First-principles data

Na2Zn2O3 (space group #96), (100) in-plane biaxial strain of +2% | DFT (r2SCAN) | lattice constant c: 9.546 Å | ρ: 4.120 g/cm^3 | nearest-neighbor distance averaged over all atoms: 2.051 Å | shortest Na nearest-neighbour distance: 2.321 Å | longest Na bond length in the first coordination shell: 2.549 Å | out-of-plane strain ε⊥ for the (100) orientation: -1.983 %
SbFeO3 (space group #160), ε_[1-100] = +3%, uniaxial | DFT (LDA) | lattice constant c: 6.690 Å | ρ: 6.622 g/cm^3 | nearest-neighbor distance averaged over all atoms: 1.931 Å | shortest O nearest-neighbour distance: 1.883 Å | longest O bond length in the first coordination shell: 2.090 Å | average strain perpendicular to the loading direction: -0.931 %